Calculated properties

crystal	system	method	remark	result
amorphous SiO2 with 4.1 Si-CH3 per nm²	Al atom (in C4H10Al; bonded to 2 C, and to O of the surface) of reacted AlEt3 (split into C4H10Al (on O) and C2H5 (on Si)), coverage 0.69 per nm²	r2SCAN ΔSCF on r2SCAN+rVV10 geometries	its lab check passed, but had no case like this; one small patch, and a learned potential made the glass; its calibration, in a metal, may not carry over; other products may be lower	core-level Al 2p3/2 binding energy (from the vacuum level of the adsorbate-free surface, calibrated to one measured line) 79.12 eV
bare α-Al2O3(0001)	surface Al atom (bonded to 3 O, and to F of the adsorbate; 0.4 Å above the adsorbate-free surface's top heavy atom) beside intact adsorbed SiF4, coverage 0.73 per nm²	HSE06 ΔSCF on r2SCAN+rVV10 geometries	its lab check passed, but had no case like this; partly dissociated, with a bond stretched by over 18%; its calibration, in a metal, may not carry over; a bond of the surface opens	core-level Al 2p3/2 binding energy (from the vacuum level of the adsorbate-free surface, calibrated to one measured line) 79.43 eV
pristine AlN(10-10)	surface Al atom (bonded to 3 N, and to N of the adsorbate; level with the adsorbate-free surface's top heavy atom; one of 2 alike) beside intact adsorbed SiMe2(NMe2)2, coverage 1.08 × 10¹⁴ cm⁻²	HSE06 ΔSCF on r2SCAN+rVV10 geometries	its lab check passed, but had no case like this; its calibration, in a metal, may not carry over; at best metastable, as a reacted form is lower	core-level Al 2p3/2 binding energy (from the vacuum level of the adsorbate-free surface, calibrated to one measured line) 77.90 eV
bare NiAl(110)	surface Al atom (bonded to 6 Ni and 4 Al, and to N of the adsorbate; 0.1 Å above the adsorbate-free surface's top heavy atom; one of 2 alike) beside intact adsorbed NH, coverage 1.08 per nm²	RPBE ΔSCF on r2SCAN+rVV10 geometries	its lab check passed, but had no case like this; its calibration, in a metal, may not carry over	core-level Al 2p3/2 binding energy (from the Fermi level, calibrated to one measured line) 72.63 eV
pristine RuAl(110)	surface Al atom (bonded to 6 Ru and 4 Al, and to C of the adsorbate; level with the adsorbate-free surface's top heavy atom) beside reacted Pt(MeCp)Me3 (split into C8H12Pt (on Al and Ru), CH3 (on Al and Ru) and H (on Ru)), coverage 1.00 × 10¹⁴ cm⁻²	RPBE ΔSCF on r2SCAN+rVV10 geometries	its lab check passed, but had no case like this; its calibration, in a metal, may not carry over; other products may be lower	core-level Al 2p3/2 binding energy (from the Fermi level, calibrated to one measured line) 72.28 eV
clean Al(111) surface	surface Al atom (bonded to 12 Al; 2.3 Å below the surface's top heavy atom; one of 16 alike)	PBEsol ΔSCF on r2SCAN+rVV10 geometries	its lab check passed, but had no case like this	core-level Al 2p3/2 binding energy (from the Fermi level, calibrated to one measured line) 72.63 eV; core-level Al 2p3/2 binding-energy shift (relative to the substrate's own line) -0.01 eV